DFT results

Q: What does r2SCAN with half a core hole give for an O atom (neighbours Zn at 1.87 Å (which has 4 O), Zn at 1.94 Å (4 O), In at 2.03 Å (5 O)) in non-crystalline InGaZnO<sub>4</sub> formed by cooling at 270 kelvin per picosecond (melt-quench model no. 3, without defects, 1 eV smearing, energy calibration from the experimental ZnO peak position) (remark: not checked against measurements; a learned potential made the glass)?
A: The O K-edge absorption cross section at the 1st of 4 peaks is 0.85 Mb, the O K-edge XAS intensity at the top of peak 2 of 4 (as a cross section) is 0.83 Mb, the peak absorption cross section σ<sub>peak</sub> at the oxygen K edge (3rd peak out of 4) is 0.91 Mb and the photoabsorption cross-section σ at O K-edge peak 4 of 4 is 0.40 Mb.